Compound  Symmetry  Functional  Remark  Result
orthorhombic neodymium manganite  -  r²SCAN+U  -  pressure coefficient dω/dp of the highest optical phonon 3.5 cm-1/GPa; −∂ln ν/∂ln V for the topmost phonon mode 0.86; bulk modulus of elasticity 147 GPa
La6TaO12  R-3  r²SCAN  In frozen waves, with the same functional and other k-points, the mode nearest to the one at 70 cm⁻¹ lies at 86, so that frequency is doubtful  pressure coefficient dω/dp of the highest optical phonon 6.9 cm-1/GPa; −∂ln ν/∂ln V for the topmost phonon mode 1.34; bulk modulus of elasticity 135 GPa
Ba2(BO3)Br  P-3m1  r²SCAN  -  pressure coefficient dω/dp of the highest optical phonon 8.8 cm-1/GPa; −∂ln ν/∂ln V for the topmost phonon mode 0.33; smallest Gruneisen parameter of phonon modes at 50 cm-1 and above -0.04; bulk modulus of elasticity 45 GPa
L12 VCo3  -  r²SCAN  -  pressure coefficient dω/dp of the highest optical phonon 3.3 cm-1/GPa; −∂ln ν/∂ln V for the topmost phonon mode 2.88; smallest Gruneisen parameter of phonon modes at 50 cm-1 and above 2.01; bulk modulus of elasticity 222 GPa
vacancy-ordered double perovskite rubidium hexaiodopalladate  -  r²SCAN+rVV10  -  pressure coefficient dω/dp of the highest optical phonon 4.8 cm-1/GPa; −∂ln ν/∂ln V for the topmost phonon mode 0.39; smallest Gruneisen parameter of phonon modes at 50 cm-1 and above 0.3; bulk modulus of elasticity 16 GPa
ZrVSi  P4/nmm  r²SCAN  -  pressure coefficient dω/dp of the highest optical phonon 3.5 cm-1/GPa; −∂ln ν/∂ln V for the topmost phonon mode 1.42; bulk modulus of elasticity 153 GPa
pyrochlore Mn2Sc2O7  -  r²SCAN+U  -  pressure coefficient dω/dp of the highest optical phonon 5.2 cm-1/GPa; −∂ln ν/∂ln V for the topmost phonon mode 1.50; smallest Gruneisen parameter of phonon modes at 50 cm-1 and above 0.58; bulk modulus of elasticity 226 GPa
magnesium chromate  Cmcm  r²SCAN  -  pressure coefficient dω/dp of the highest optical phonon 2.9 cm-1/GPa; −∂ln ν/∂ln V for the topmost phonon mode 0.19; smallest Gruneisen parameter of phonon modes at 50 cm-1 and above -0.17; bulk modulus of elasticity 67 GPa